Simulation summary

(011̄5) Nb₂VC₂ surface in R3̄m
functional: r²SCAN
work function: 4.27 eV